Within the RPA on formation and cohesion (on r2SCAN's orbitals), Cu7GaAl4 (space group P-1) is found to have a formation energy by the RPA of -0.16 eV per atom and a cohesive energy by the RPA of 3.36 eV per atom.

Within the study of doping limits (r2SCAN+rVV10, against HSE06's band edges), BaCuScS3 (space group Cmcm) is found to have a n-type doping limit below the conduction-band bottom of 0.19 eV and a p-type doping limit above the valence-band top of -0.62 eV.

The (112) surface of Ca2AuGa7 (space group P4mm) was studied in r²SCAN, where its surface energy equals 0.8 J/m².

Within r2SCAN+U, brownmillerite-type Ca2Co2O5 (space group Pbcm) is found to have a magnetisation of 0.22 T, a size of the spin polarisation at Fermi level of 81 % and a lead of parallel spins over the best other order of -37 meV per magnetic atom.

Within r²SCAN, TlInS2-III (space group P63/mmc) is found to have a net magnetic moment of 0.0 μB per atom.

Within r2SCAN with spin-orbit coupling, ZnInGaTe4 (space group I-4) is found to have a valley splitting of the valence edge in r2SCAN of 0.000 meV.

Within r²SCAN, RuSi15N32 (space group R-3) is found to have a net magnetic moment of 0.0 μB per atom.

Within r²SCAN, ScWSi (space group Pnma) is found to have a net magnetic moment of 0.0 μB per atom.

The (210) surface of cubic perovskite BaMoO3 was studied in PBEsol, where its work function equals 2.4 eV.

Within r²SCAN, MgTiF6 (space group R-3) is found to have a volume of 13 Å³ per atom.

Within r²SCAN, nitrogen in an interstitial position in TaNb4Ga3 (space group I4/mcm) is found to have a binding energy of one added N atom of 0.97 eV, a volume that one added N atom takes up of 10.6 Å³ and a change of the cell's net moment with one N atom added of 0.00 μB.

Sc2Se (space group Pnma) was studied in r²SCAN (remark: the magnetic order is undecided), where its largest atomic moment equals 0.09 μB, its magnetisation equals 0.05 T, its size of the spin polarisation at Fermi level equals 13 % and its lead of parallel spins over the best other order equals 0.0 meV per magnetic atom.

Within r2SCAN+U, LiMn(CO3)2 (space group P-1) is found to have a volume of 9 Å³ per atom.

BaCa2In6O12 (space group P-6) was studied in r2SCAN for the defects, against the other code's G0W0 band edges, where its p-type doping limit above G0W0's valence-band top equals 1.67 eV and its n-type doping limit below G0W0's conduction-band bottom equals 1.33 eV.

Within r²SCAN, ScPuO4 (space group R-3m) is found to have a shear modulus of 86 GPa and a Young's modulus of 227 GPa.

Ti2CuSi2 (space group C2/m) was studied in r²SCAN, where its net magnetic moment equals 0.0 μB per atom.

In2TeS4 (space group I4/m) was studied in r2SCAN+rVV10, without spin-orbit coupling, averaged at 300 K, over all directions, where its mean hole mass equals 2.40 mₑ.

Within r²SCAN, InNbO4 (space group P2/c) is found to have a depth of the self-trapped hole's level of 1.67 eV and a hole self-trapping energy of 0.568 eV.

Within r²SCAN, anti-bixbyite Be3P2 (spin-restricted) is found to have a formation energy of -0.3 eV per atom.

Within HSE06+D3, WN16S15F48 (space group Cm) is found to have a volume of 16 Å³ per atom.

The (312) surface of Fe5Ni7 (space group C2/m) was studied in r²SCAN (remark: on (312), next to Fe and Ni), where its energy of H2S's fragments side by side in r2SCAN equals -2.05 eV.

The (131) surface of V20RuSi4C7 (space group Cmm2) was studied in r²SCAN, where its surface energy equals 2.7 J/m².

The (110) surface of AgInTeSe (space group I212121) was studied in r2SCAN+rVV10, where its surface energy equals 0.4 J/m².

The (100) surface of LaBi (space group Fm-3m) was studied in r2SCAN+rVV10, where its work function equals 3.8 eV.